DFT results

When a Sr–Sr defect pair (Sr_La–Sr_La) in rhombohedral lanthanum aluminate is calculated with PBE0 (remark: the host may rearrange around Sr_La–Sr_La(+2)), the complex binding energy for Sr_La^{+1} + Sr_La^{+1} → (Sr_La–Sr_La)^{+2} (positive means attraction) is 0.23 eV.
When a N–vacancy defect pair (N_O–V_O) in quartz (silica) in No. 154 is calculated with HSE06 hybrid DFT, the complex binding energy for N_O^{-1} + V_O^{0} → (N_O–V_O)^{-1} (positive means attraction) is 0.15 eV.